BiGe2Sc3Te8 (Pm, No. 6) by r2SCAN+rVV10 -> formation energy -0.79 eV/atom
SrLaF5 (P4/mmm) by DFT (r2SCAN) -> formation energy -4.34 eV/atom
C2CrHf4N3 (I4mm, No. 107) by DFT (r2SCAN) (remark: not the ground state) -> formation energy -1.42 eV/atom
Al2BInP4 (Cm, No. 8) by DFT (r2SCAN) -> formation energy -0.34 eV/atom
BaP2Zr (P4/nmm, No. 129) by SOGGA (remark: doubtful: it includes the strain energy of another functional's geometry) -> formation energy -1.08 eV/atom
Nb3C4 (Immm) by DFT (r2SCAN) -> formation energy 0.23 eV/atom
Cu2K2Se4Ti (C222, No. 21) by DFT-LDA (remark: doubtful: it includes the strain energy of another functional's geometry) -> formation energy -0.94 eV/atom
Sn2Pb2SeTe3 (I4/mmm) by PET-OMAD-S (machine-learned potential) -> formation energy -0.35 eV/atom